Calculated properties

r²SCAN+rVV10 gives InGeTe3 (space group R-3) a C11 of 77.4 GPa, a C12 of 26.0 GPa, a C13 of 9.9 GPa, a C33 of 28.5 GPa, a C44 of 8.2 GPa and a C14 of 0.0 GPa.
r²SCAN+rVV10 predicts that tetragonal Cs₃Tl₂Br₇ (space group I4/mmm) has a distance between the nearest thallium and bromine atoms of 2.85 Å and a distance between the nearest cesium and bromine atoms of 3.54 Å.
r²SCAN shifted to the HSE06 gap predicts that tetragonal BaPt₂S₃ (space group P4₁2₁2) has a calculated offset of the absorption onset above the band gap of 0.34 eV, a photon energy at which the direct absorption coefficient reaches 10 μm⁻¹ of 2.94 eV, a direct optical absorption coefficient α at λ = 589 nm of 0.00 per μm and a theoretical maximum power conversion efficiency of a 0.5 μm thick solar cell from direct absorption of 12.1 %.
r2SCAN gives hexagonal Hf₅Ga₃B (space group P6₃/mcm) a mean net atomic charge of Hf from Bader analysis of 1.30 e, a mean net atomic charge of Ga from Bader analysis of -1.55 e and a mean net atomic charge of B from Bader analysis of -1.85 e.
r2SCAN gives rhombohedral SrMgPd₄Sb₂ (space group R3̄m) a volume-normalized absorption cross section of a small nanosphere in water (400–700 nm) of 27 μm²/μm³ and a volume-normalized absorption cross section of a small nanosphere in water (700–1350 nm) of 6.1 μm²/μm³.
HSE06 predicts that triclinic MnFe₃Cr₂(PO₄)₆ (space group P1) has a calculated smallest valence-to-conduction band separation at the same k-point of 2.99 eV.
r²SCAN+rVV10 predicts that C6H9N3O5S (space group Cc) has a bulk-to-shear modulus ratio of 4.06, a longitudinal speed of sound of 4.11 km/s, a vt of 1.77 km/s, a Debye sound velocity vD of 2.00 km/s, a θ_Debye of 280 K and a minimum lattice thermal conductivity of 0.94 W/(m·K).
r²SCAN+U+rVV10 gives triclinic CsYFe₂Cl₈ (space group P1̄) a m*_DOS (electrons) of 24 m_e, an effective density of states in the conduction band at room temperature of 2.9e+21 per cm³, a gap to the next-higher conduction band in the same spin channel of 0.19 eV, an effective mass of a hole (m*h) of 21 m_e, a hole density-of-states effective mass of 12 m_e and a VB effective density of states at room temperature of 1.1e+21 per cm³.
r²SCAN+U+rVV10 gives tetragonal K₂MnI₅ (space group I4mm) a saturation magnetization of 0.14 T and a spin polarization of the density of states at the Fermi level of 100 %.
r2SCAN predicts that NaCu3V4O12 (space group Im-3) has a position of the reflectivity dip of 510 nm and a dip reflectance of 26 %.
r2SCAN gives orthorhombic Pt₂AgB (space group Cmcm) a hyperbolic window width of 0.01 eV and an average interband contribution to Im(ε) in the 800–2500 nm range of 27.
r2SCAN gives orthorhombic Ba₂InSi (space group Amm2) a bulk-to-shear modulus ratio of 1.72, a longitudinal speed of sound of 3.12 km/s, a vt of 1.79 km/s, a Debye sound velocity vD of 1.99 km/s, a θ_Debye of 178 K and a minimum lattice thermal conductivity of 0.34 W/(m·K).
r²SCAN+U+rVV10 gives O3-nickel dioxide a hole effective mass in the ab plane of 2.0 m_e and a c-axis hole effective mass of 2.2 m_e.
r2SCAN gives La2CuN2F2 (space group I4/mmm) an interband contribution to ε2 at 0.5 eV of 0.00, an interband contribution to ε2 at 0.75 eV of 0.00, an interband contribution to ε2 at 1 eV of 0.82, an interband contribution to ε2 at 1.25 eV of 2.5, an interband contribution to ε2 at 1.5 eV of 2.0 and an interband contribution to ε2 at 2 eV of 1.3.
r2SCAN gives BaIrSnGe (space group P4/nmm) a ρλ along the worst axis of 97.4 ×10⁻¹⁶ Ω m².
r2SCAN predicts that monoclinic TaWSi₄ (space group C2/m) has a Ta 5d partial density of states at the Fermi level per eV per Ta atom of 0.53, a W 5d partial density of states at the Fermi level per eV per W atom of 0.44 and a Si 3p partial density of states at the Fermi level per eV per Si atom of 0.073.